Simulation summary

RhSnS (No. 14), (001) surface plane by DFT (r2SCAN) => surface energy 0.93 J/m2
MoCo3 (P-6m2), (11-24) surface by DFT (r2SCAN) => surface energy 2.17 J/m2
Fe<sub>2</sub>Ni<sub>5</sub> (No. 15), (51-1) surface plane by DFT (r2SCAN) => surface energy 2.28 J/m2
Nb<sub>3</sub>W<sub>2</sub>Mo<sub>4</sub> (No. 164), (01-11) surface plane by DFT (r2SCAN) => surface energy 3.22 J/m2
RhSbS (No. 198), (201) surface plane by DFT (r2SCAN) => surface energy 1.34 J/m2
Zr<sub>3</sub>ZnO (No. 63), (131) surface plane by DFT (r2SCAN) => surface energy 1.80 J/m2
antiperovskite Ca3BiN (Pm-3m), (211) surface by DFT (r2SCAN) => surface energy 1.02 J/m2
CuMnHfS<sub>4</sub> (No. 74), (011) surface plane by DFT (r2SCAN) => surface energy 0.51 J/m2
Ni<sub>3</sub>Sn (No. 59), (100) surface plane, ISPIN = 1 by DFT (r2SCAN) => surface energy 1.58 J/m2
LaGaTe2 (Cmcm), (131) surface by r2SCAN+rVV10 => surface energy 0.64 J/m2
Sn4SbTe3 (I4/mmm), (101) surface by r2SCAN+rVV10 => surface energy 0.42 J/m2
Sr3Sn5O12 (Ia-3d), (211) surface by DFT (r2SCAN) => surface energy 0.60 J/m2
Y<sub>5</sub>GaTe<sub>4</sub> (No. 87), (001) surface plane by r2SCAN+rVV10 => surface energy 0.66 J/m2
thortveitite-type Ca2As2O7 (C2/m), (110) surface by DFT (r2SCAN) => surface energy 0.66 J/m2
L12 ScGa<sub>3</sub>, (111) surface plane by DFT (r2SCAN) => surface energy 0.84 J/m2
hexagonal CdSe, (11-20) surface plane by r2SCAN+rVV10 => surface energy 0.44 J/m2
ordered Ag<sub>2</sub>Te<sub>0.5</sub>Se<sub>2.5</sub> (No. 87), (310) surface plane by r2SCAN+rVV10 => surface energy 0.49 J/m2
KPtIn6 (P4/mmm), (111) surface by DFT (r2SCAN) => surface energy 0.67 J/m2
alpha-Al<sub>4</sub>SiC<sub>4</sub>, (0001) surface plane by DFT (r2SCAN) => surface energy 1.14 J/m2
Ra2CuO2Cl (R-3m), (10-17) surface by r2SCAN+U+rVV10 => surface energy 0.53 J/m2
hexagonal NbSi<sub>2</sub>, (11-22) surface plane by DFT (r2SCAN) => surface energy 2.22 J/m2
BaCuTe<sub>2</sub> (No. 129), (110) surface plane by DFT (r2SCAN) => surface energy 0.31 J/m2
Mn3Fe13 (Amm2), (120) surface by DFT (r2SCAN) => surface energy 2.23 J/m2
Na<sub>3</sub>InS<sub>3</sub> (No. 15), (010) surface plane by DFT (r2SCAN) => surface energy 0.31 J/m2
Nb4SiC3 (P63/mmc), (10-12) surface by DFT (r2SCAN) => surface energy 2.17 J/m2
cementite (Fe<sub>3</sub>C), (111) surface plane by DFT (r2SCAN) => surface energy 2.25 J/m2
YZnGe (No. 194), (0001) surface plane by r2SCAN+rVV10 => surface energy 1.71 J/m2
Mo<sub>3</sub>Si<sub>4</sub> (No. 139), (112) surface plane by DFT (r2SCAN) => surface energy 2.42 J/m2
BaPtZn2 (Cmcm), (112) surface by DFT (r2SCAN) => surface energy 0.72 J/m2
Al<sub>2</sub>O<sub>3</sub> (No. 33), (011) surface plane by DFT (r2SCAN) (remark: may be polar) => surface energy 1.56 J/m2; vs observed: Al2O3 (phase not stated): mean surface energy 0.905 J/m² (face)
Tb4GaS3 (Pm-3m), (100) surface by DFT (r2SCAN) => surface energy 0.80 J/m2
BeCdSn2P4 (I-4), (123) surface by r2SCAN+rVV10 (remark: may be polar) => surface energy 1.00 J/m2